We ran transition-state theory on r²SCAN+rVV10 on bis(ethylbenzene)molybdenum adsorbed on amorphous SiO2 with 4.1×10¹⁴ OH/cm² (at a gas pressure of 10 Pa, in a 1.45 nm² simulation cell) (remark: not checked against measurements; one patch of a glass that a learned potential made; the slab has a lower form) and found that its log10 θeq of the intact molecule at 250 °C, neglecting reactions is -3.7. We ran transition-state theory on ωB97M-V//r²SCAN+rVV10 on tricarbonyl(2,3-dimethylbutadiene)ruthenium adsorbed on a full inhibitor layer of acetylacetone (enol) (bound by Hacac + NH2* → C5H7O2* + NH3; 3.4 per nm²), less one molecule per cell, on a-Si3N4 with an areal density of 4.3 per nm² for NH2 and 4.3 per nm² for NH (at a gas pressure of 10 Pa, in a 1.16 nm² simulation cell) (remark: not checked against measurements; one patch of a glass that a learned potential made; the slab has a lower form; with estimated vibrations) and found that its log10 θeq of the intact molecule at 250 °C, neglecting reactions is -7.1. We ran transition-state theory on r²SCAN+rVV10 on MoO2Cl2 adsorbed on a full inhibitor layer of acetylacetone (enol) (bound by Hacac + OH* → C5H7O2* + H2O; 3.6 per nm²), less one molecule per cell, on amorphous Al2O3 with 7.2×10¹⁴ OH/cm² (at a gas pressure of 10 Pa, in a 1.11 nm² simulation cell) (remark: not checked against measurements; it binds more strongly between the inhibitors; one patch of a glass that a learned potential made; rates may be too high at low temperature; the slab has a lower form; with estimated vibrations) and found that its log10 θeq of the intact molecule at 400 °C, neglecting reactions is -10.4. When butylsilane adsorbed on clean W(110) surface (at a gas pressure of 10 Pa, in a 1.13 nm² simulation cell) is calculated with transition-state theory on r²SCAN+rVV10, the log10 θeq of the intact molecule at 250 °C, neglecting reactions is 0.0. When (cyclopentadienyl)tris(dimethylamido)hafnium adsorbed on a full inhibitor layer of (dimethylamino)trimethylsilane (bound by SiMe3(NMe2) → SiC5H14N* + ½ H2; 1.9 per nm²), less one molecule per cell, on clean Ru(0001) surface (at a gas pressure of 10 Pa, in a 1.57 nm² simulation cell) is calculated with transition-state theory on rev-vdW-DF2//r²SCAN+rVV10 (remark: not checked against measurements; with estimated vibrations), the log10 θeq of the intact molecule at 250 °C, neglecting reactions is -2.6.